formula; symmetry; theory; remark; formation energy [eV/atom]
Al3 Mn1 Ni4; Im-3m, cubic; GGA-PBEsol; not the ground state; -0.5
As4 In8 N1 P3; R3m, rhombohedral; PET-OMAD-S (machine-learned potential); -; -0.1
Hf2 O8 Ti1 Zr1; I-4, tetragonal; MACE-MPA-0 (machine-learned potential); -; -3.5
Sr2HfZrO6; P4/mbm; MACE-MPA-0 (machine-learned potential); -; -3.5
Al2 Ga1 In1 Se2 Te2; C2, monoclinic; LDA; doubtful: it includes the strain energy of another functional's geometry; -0.3
Al1 Ga1 O6 Sc2; R3, rhombohedral; MACE-MPA-0+D3(BJ) (machine-learned potential); -; -3.2
Mo1 Si4 W1; C2/m, monoclinic; GGA-PBEsol; -; -0.5
Cd1 Mg1 S2; P3m1, trigonal; PW91; doubtful: it includes the strain energy of another functional's geometry; -1.1